Simulation summary

crystal & system & method & remark & net Mo growth per cycle (100 °C) [atoms/nm²] & net Mo growth per cycle (200 °C) [atoms/nm²] & net Mo growth per cycle (300 °C) [atoms/nm²] & net Mo growth per cycle (400 °C) [atoms/nm²] \\
\hline
Mo thermal ALD on Mo(110) with MoF$_{5}$ as the precursor and HCHO as the co-reactant & doses: 10 Pa for 2 s then 100 Pa for 10 s, with 5 s purges & a mean-field microkinetic model on optB88-vdW//rev-vdW-DF2 (worse than guessing on published processes) & this model missed its lab check; saturation is unsure, as dense layers rebuild the surface; no growth of Mo, with solid C favoured; that may be false, as this functional puts deposition too far uphill & 0.00 & 0.00 & 0.00 & 0.00 \\